DFT results

In0.125Al0.375Ga0.5As0.5625P0.4375/InxAl1−xP (x = 0.25) interface on a (001) In0.25Al0.75P substrate; HSE06 with spin–orbit coupling; conduction band offset of In0.25Al0.75P with respect to In0.125Al0.375Ga0.5As0.5625P0.4375 -0.272 eV; valence band offset of In0.125Al0.375Ga0.5As0.5625P0.4375 with respect to In0.25Al0.75P 0.570 eV; calculated energy gap of In0.125Al0.375Ga0.5As0.5625P0.4375 1.90 eV; calculated energy gap of In0.25Al0.75P 2.20 eV
AlSb/InxGa1−xSb (x = 0.5625) interface on a (001) InP0.4375Sb0.5625 substrate; HSE06 with spin–orbit coupling; conduction band offset of In0.5625Ga0.4375Sb with respect to AlSb -0.687 eV; valence band offset of AlSb with respect to In0.5625Ga0.4375Sb -0.498 eV; calculated energy gap of AlSb 1.40 eV; calculated energy gap of In0.5625Ga0.4375Sb 0.211 eV